Within DFT (r2SCAN), ordered AlAs$_{0.5}$Sb$_{0.5}$ [P$\bar{4}$m2] (-2% biaxial strain in the (001) plane) is found to have an E$_{strained}$ − E$_{unstrained}$ of 6.951 meV/atom and an average in-plane normal stress (+ tensile, − compressive) of -2.179 GPa.

Within DFT (PBE), zabuyelite (Li2CO3) [C2/c] (-0.75% biaxial strain in the (100) plane) is found to have an E$_{strained}$ − E$_{unstrained}$ of 0.519 meV/atom and an average in-plane normal stress (+ tensile, − compressive) of -0.730 GPa.